Computed values

amorphous In-Ga-O with In:Ga = 1:2, O atom (bonded to 3 Ga; 2.76 Å from the defect) at an O vacancy (charge 0; the missing O was bonded to 2 In and 1 Ga; nearest metals Ga at 1.5 Å, In at 1.8 Å, In at 2.3 Å, Ga at 3.4 Å and Ga at 3.4 Å) by HSE06 on r²SCAN geometries (remark: such values missed their lab check; a learned potential made the glass) -> nuclear quadrupole coupling constant C_Q of ¹⁷O 6.45 MHz
a parallel bilayer of WGe2N4 sliding from AbBcBbA BcCaCcB to AbBcBbA CaAbAaC stacking, sites lettered from the bottom, anions in capitals by rev-vdW-DF2 (remark: not checked against measurements; this method probably binds layers somewhat too strongly) -> interlayer binding energy per unit area 21.66 meV Å⁻², barrier to relative in-plane translation of the layers 14.29 meV per unit cell, interlayer sliding barrier per unit area 1.818 meV Å⁻²